Computed values

compound	case	theory	remark	result
In-Ga-Zn oxide (amorphous, 1:4:1 metal atomic ratio)	O atom (bonded to 2 In and 1 Zn at 1.89 to 2.12 Å), non-defective cell, melt-quench realization 5	r2SCAN with semicore states	such values missed their lab check; a learned potential made the glass	nuclear quadrupole coupling constant C_Q of ¹⁷O 4.84 MHz
CH<sub>2</sub>CH<sub>2</sub>N(CH<sub>2</sub>)CH<sub>2</sub>* → CH<sub>2</sub>CH<sub>2</sub>NCH<sub>2</sub>* + CH<sub>2</sub>* on Al-terminated Ni<sub>2</sub>Al<sub>3</sub>(10-11)	-	rev-vdW-DF2	this method missed its lab check	activation energy from the adsorbed reactant 1.54 eV